{"compound": "ordered Ga₀.₅Al₀.₅Sb", "space_group": "P4̄m2", "system": "Ba incorporated on the Ga sublattice, chemically ordered alloy, elemental reservoirs (Δμi = 0 for all species)", "method": "HSE06", "remark": "not checked against measurements", "formation energy for EF in the middle of the band gap [eV]": 0.93, "defect charge state q (EF at midgap) [e]": -1, "E_form at the VBM (q = 0) [eV]": 1.13, "E_form at the VBM (q = -1) [eV]": 1.47}
{"compound": "Al8SbAs7", "space_group": "F-43m", "system": "Gd on Al's site, an ordered alloy, on the 16e site with 4 As neighbours at a mean 2.48 Å, with the pure elements as reservoirs", "method": "HSE06", "remark": "the guest's 4f shell is frozen; not checked against measurements", "formation energy for EF in the middle of the band gap [eV]": -0.42, "defect charge state q (EF at midgap) [e]": 0.00, "E_form at the VBM (q = 0) [eV]": -0.42}
{"compound": "ordered Mg₀.₅Zn₀.₅Se", "space_group": "P4̄m2", "system": "Al incorporated on the Zn sublattice, chemically ordered alloy, elemental reservoirs (Δμi = 0 for all species)", "method": "r2SCAN+rVV10 with HSE06 band edges", "remark": "not checked against measurements", "formation energy for EF in the middle of the band gap [eV]": -0.53, "defect charge state q (EF at midgap) [e]": 1}
{"compound": "BiSbTe3", "space_group": "P2/m", "system": "C on Bi's site, an ordered alloy, with the pure elements as reservoirs", "method": "r2SCAN+rVV10 with HSE06 band edges", "remark": "an unsure finite-size correction; not checked against measurements", "formation energy for EF in the middle of the band gap [eV]": 4.65, "defect charge state q (EF at midgap) [e]": 0.00}
{"compound": "LiNbO3-type LiTaO₃", "system": "Sr incorporated on the Ta sublattice, atoms exchanged with reservoirs of the pure elements", "method": "HSE06", "remark": "a hybrid suits this metal reservoir poorly; not checked against measurements", "formation energy for EF in the middle of the band gap [eV]": 6.10, "defect charge state q (EF at midgap) [e]": -3, "E_form at the VBM (q = +3) [eV]": 4.49, "E_form at the VBM (q = +1) [eV]": 7.15, "E_form at the VBM (q = -3) [eV]": 14.24}